First-principles data

With r2SCAN-D4//ωB97X-D3(BJ), we obtain for the gas-phase reaction CH3C(O)OH + Si(O)(OSiH3)3 → CH2C(O)OH + Si(OH)(OSiH3)3 (second reactant: a molecular model of a non-bridging oxygen, which is an Si-O radical; surface modeled: silica) (remark: not checked against measurements) an enthalpy barrier at 298 K with respect to the free reactants on the doublet potential energy surface of -35.8 kJ mol⁻¹.
With r2SCAN+rVV10, we obtain for the etch step (*O)SiF3 + H2O(g) → *OH + SiF3(OH)(g) (H2O breaking the last Si-O back bond; once the site has reacted with 2 HF) on a-SiO₂ with 4.1 OH/nm² (Si site with initial d(Si–F) = 1.56, 1.57, 1.57 Å and d(Si–O) = 1.60 Å, 1.45 nm² supercell) (remark: one patch of a glass that a learned potential made; one site of one small amorphous model; the surface is metastable, as it has a lower form) a r(O–H) for the newly formed bond, product of 0.97 Å.
With PBE0-D3(BJ)//ωB97X-D3(BJ), we obtain for the gas-phase dissociative electron attachment e⁻ + Sn(vinyl)4 → Sn(vinyl)3 + C2H3⁻ (remark: not checked against measurements) a 0 K thermochemical limit for the reaction of 2.61 eV.
With HSE06, we obtain for wurtzite GaN with B on 6.25% of the cation sites (stress-free, one quasi-random Ga45B3N48 cell) (remark: not checked against measurements) a static relative permittivity ε_r normal to c at constant strain of 9.41 and an ε_∥(0) for E ∥ c at fixed strain of 10.43.
With optB88-vdW//rev-vdW-DF2, we obtain for AlCl on NiAl(110) with mixed Al/Ni termination (cell cross-section 0.94 nm^2) (remark: not checked against measurements; lies above a mixture of thinner and denser layers in rev-vdW-DF2) an integral adsorption energy per adsorbate at 3.2 nm⁻² (negative if bound) of -2.30 eV, an integral adsorption energy per adsorbate at 4.3 nm⁻² (negative if bound) of -2.33 eV and an integral adsorption energy per adsorbate at 5.3 nm⁻² (negative if bound) of -2.33 eV.
With r2SCAN+rVV10//rev-vdW-DF2, we obtain for the dissociation step *IrH(PF₃)₃ → *IrH(PF₃)₂ + *PF₃ on the (110) facet of IrAl terminated by both Al and Ir (remark: this method puts whole depositions too far uphill) a reaction energy for separately adsorbed reactants and products of -0.89 eV.
Calculations on SiH₃N(CH₃)₂ adsorbate on Si-terminated RhSi(011) with the MnP structure (lattice axes b < a < c) with detailed balance with unit sticking on optB88-vdW//rev-vdW-DF2 (remark: the same calculation in rev-vdW-DF2 missed its lab check on binding energies; some starts fell apart, so it may be short-lived) yield a log10 k_des (s⁻¹) at 200 °C of 1.1, a log10 k_des (s⁻¹) at 300 °C of 4.1 and a log10 k_des (s⁻¹) at 400 °C of 6.2.
With LAK on r2SCAN geometries, we obtain for an In atom (bonded to 6 O; 2.36 Å from the defect) at an O vacancy (charge +2; the missing O was bonded to 4 In and 1 Ga; nearest metals Ga at 2.2 Å, In at 2.2 Å, In at 2.4 Å, In at 2.5 Å and In at 2.6 Å) in amorphous In-Ga oxide (In:Ga = 3:1) (remark: such values missed their lab check, which had only other elements; a learned potential made the glass; includes a lasting rearrangement of the glass) a C_Q (e²qQ/h) of ¹¹⁵In of 110 MHz.
Calculations on the breakup of surface-bound Rh(CO) into surface-bound Rh and CO fragments on (111)-oriented rhodium predosed with oxygen to a surface density of 7.9 atoms/nm² (cell cross-section 1.01 nm^2) with rev-vdW-DF2 (remark: this method missed its lab check on clean surfaces' barriers; the layer rearranges into a higher form than its reference, and a lower one may exist; the search may have missed a lower arrangement of the layer) yield an E_a from the adsorbed reactant of 0.73 eV, an E_a of the reverse step, with the products adsorbed apart as the reference of 0.80 eV and a transition-state energy relative to that on the clean surface, both referenced to the gas phase of 1.44 eV.
With ωB97M-V/C-PCM//B3LYP-D4 with no outer waters and a literature proton hydration energy, we obtain for [Ga(NH₃)(H₂O)₅]3+ = [Ga(NH₃)(OH)(H₂O)₄]2+ + H+ (aqueous) (remark: the same calculation in ωB97M-V/SMD missed its lab check) an acid dissociation constant (pKa) at 25 °C of -10.7.
Calculations on the model's 3 Hf atoms bonded to six O and one Pt in the amorphous HfO2 in a stack of pair of Pt(111) electrodes separated by amorphous HfO₂ with PBEsol on r2SCAN geometries (remark: atoms' shifts narrowly missed their lab check; one small model of the interface; the stack has a lower, rebuilt form; the shift's zero is unsure by a few tenths of an eV; the frozen core made Hf's shifts 21% too large in test molecules) yield an average initial-state Hf 4f core-level shift relative to the mean line in amorphous HfO₂ 3 to 5.5 Å from the metal of 0.17 eV, a min. initial-state Hf 4f BE shift vs. the mean BE in a-HfO₂, 3–5.5 Å from the metal of -0.08 eV and a maximum initial-state Hf 4f core-level shift relative to the mean line in amorphous HfO₂ 3 to 5.5 Å from the metal of 0.35 eV.
With HISS, we obtain for a Ga vacancy near the interface of Al2O3 on GaN(0001) (6.1 Å into the GaN from interface 1, the Ga face, (0001), of GaN against Al2O3, at a site bonded to 4 N) (remark: one site in one model; the same calculation in HSE06 missed its lab check) an E_t − E_v (0/-1), GaN of 1.67 eV, an E_t − E_v (-1/-2), GaN of 2.28 eV and an E_t − E_v (-2/-3), GaN of 2.69 eV.
With unimolecular rate theory on ωB97M(2)//PBE0-D3(BJ), we obtain for gaseous cyclo[C(CH2CH3)(SiH3)CHCHCHCH] (10 Pa partial pressure, N₂ buffer gas at 100 Pa) (remark: the same calculation in ωB97M-V missed its lab check on main-group rates; faster routes may be missing) a lg(k_upper / s⁻¹) at 100 °C, one-step unimolecular decomposition, sum over channels of -20.9, a lg(k_upper / s⁻¹) at 200 °C, one-step unimolecular decomposition, sum over channels of -12.3, a lg(k_upper / s⁻¹) at 300 °C, one-step unimolecular decomposition, sum over channels of -6.6, a lg(k_upper / s⁻¹) at 400 °C, one-step unimolecular decomposition, sum over channels of -2.5 and a temperature for an upper-limit total one-step unimolecular decomposition rate of 0.01 s⁻¹ of 415 °C.
With ωB97X-D3(BJ), we obtain for the transition state of the gas-phase abstraction Ti(N(CH3)2)4 + H → Ti(CH3NCH2)(N(CH3)2)3 + H2 (via the spin-doublet route) an imag. freq. (abs. value) of 1071 cm^-1, a Hirshfeld fragment charge (first reactant) of 0.07 e and an integrated spin density on the atoms of reactant 1 of 0.47.
With rev-vdW-DF2, we obtain for BF2 adsorbed on Mo(110) a smallest bond length between F of the adsorbate and Mo of the surface of 2.43 Å, a smallest bond length between B of the adsorbate and Mo of the surface of 2.31 Å and a longest intra-adsorbate F-B bond length of 1.39 Å.
Calculations on an O atom (bonded to 3 In and 1 Ga at 1.94 to 2.24 Å) in amorphous InGaZnO₄ cooled from the melt at 3 K/ps (sample 4, generated by quenching, no defect introduced) with r2SCAN (remark: such values missed their lab check; a learned potential made the glass) yield a nuclear quadrupole coupling constant C_Q of ¹⁷O of 1.38 MHz and an electric field gradient asymmetry parameter of 0.23.
Calculations on the gas-phase reaction NHBr2 → NBr2 + H with ωB97M-V//PBE0-D3(BJ) (remark: not checked against measurements) yield a BDE_298 of 350.0 kJ mol⁻¹, a G(products) − G(reactants) at 298 K and 1 bar of 317 kJ mol⁻¹, a G(products) − G(reactants) at 500 K and 1 bar of 293 kJ mol⁻¹ and a G(products) − G(reactants) at 700 K and 1 bar of 269 kJ mol⁻¹.
Calculations on a chromium atom occupying a germanium lattice site in cristobalite-like germanium diselenide (I4̄2d, no. 122) with r2SCAN+rVV10 with HSE06 band edges (remark: less sure for a partly filled d or f shell; this method missed its lab check) yield a (0/+) thermodynamic transition level above the valence band edge of 0.28 eV, a (0/+) thermodynamic transition level below the conduction band edge of 2.09 eV, a (-/0) thermodynamic transition level above the valence band edge of 1.21 eV, a (-/0) thermodynamic transition level below the conduction band edge of 1.17 eV, a (2-/-) thermodynamic transition level above the valence band edge of 2.07 eV and a (2-/-) thermodynamic transition level below the conduction band edge of 0.31 eV.
With ωB97M-V//ωB97X-D3(BJ), we obtain for the gas-phase dissociation TiCl4(SMe2)⁺ (in loosely held pieces) → TiCl4⁺ + Me2S (remark: not checked against measurements) a dissociation energy at 0 K of 3.10 eV.
Calculations on a surface Ru atom (bonded to 6 Al and 4 Ru, and to Cl of the adsorbate; level with the adsorbate-free surface's top heavy atom; one of 3 alike) beside reacted WCl6 (split into Cl4W (on Al and Ru) and 2 × Cl (on Al and Ru)) on clean RuAl(110) (surface concentration Γ = 1.00 nm⁻²) with PBEsol ΔSCF on r2SCAN+rVV10 geometries (remark: its lab check passed, but had no case like this; other products may be lower) yield a Ru 3d5/2 core-level shift with respect to the substrate line of 0.02 eV.
Calculations on the gas-phase dissociative electron attachment e⁻ + InH(OH) → In(OH)⁻ + H with r2SCAN-D4//ωB97X-D3(BJ) (remark: not checked against measurements) yield a 0 K thermochemical limit for the reaction of 0.81 eV.
Calculations on polar orthorhombic (Pca21) ZrO2 with Ga on 3.12% of the cation sites and F on 1.56% of the anion sites (stress-free, one quasi-random Zr31GaO63F cell, lowest unconstrained path found for polarization reversal in 32 formula units) with r2SCAN+rVV10 yield a V‡ per cation site of 33.96 Å³ and a calculated energy gap (at the transition state) of 4.59 eV.
With RPBE on r2SCAN+rVV10 geometries, we obtain for a wurtzite-phase Ga₀.₆₇Sc₀.₃₃N (0001) layer between two grounded Mo-terminated MoN (0001) contacts (8 cation planes thick, ordered alloy with zigzag chains of the rarer cation, NiAs-type MoN strained to fit the film, single domain) (remark: the same calculation in HSE06 missed its lab check; an interface reacted) an electron barrier Φ_e at the interface with negative bound polarization charge of 0.98 eV, an n-type Schottky barrier with polarisation pointing towards the interface of 0.99 eV, a p-type SBH (polarization away from the interface) of 2.16 eV and a Schottky barrier for holes Φ_Bp (P toward the contact) of 2.16 eV.
Calculations on N_O in amorphous In-Zn oxide (In:Zn = 1:2) (fourfold O site in the pristine host, with Zn at 1.96 Å and In at 2.22, 2.23 and 2.26 Å) with HSE06 (remark: a learned potential made the glass; not checked against measurements, and a related check on crystals missed; the RPA puts such levels lower in energy; one site in one model) yield a (-/+) thermodynamic transition level below the conduction band edge of 0.87 eV.